Calculated properties

ordered Hf0.5Zr0.5O2 (Pc), Cr interstitial migration, an ordered alloy, path: the lowest for long-range travel along one line, charge +3 | r2SCAN (remark: not checked against measurements) | migration barrier: 3.38 eV